First-principles data

According to PBEsol ΔSCF on r2SCAN+rVV10 geometries, a surface Si atom (bonded to 3 Si, and to F of the adsorbate; 0.3 Å below the adsorbate-free surface's top heavy atom; one of 3 alike) beside reacted SF4 (split into FS (on Si) and 3 × F (on Si)) on bare (100)-oriented silicon surface with asymmetric dimers in a primitive (2×2) pattern (surface coverage 0.85 nm⁻²) (remark: its lab check passed, but had no case like this; other products may be lower) has a core-level Si 2p3/2 binding energy (from the vacuum level of the adsorbate-free surface, calibrated to one measured line) of 105.25 eV and a core-level Si 2p3/2 binding-energy shift (relative to the substrate's own line) of 0.91 eV.